Simulation summary

InGa5Sb6 (P31m) / ωB97X / computed energy band gap: 4.47 eV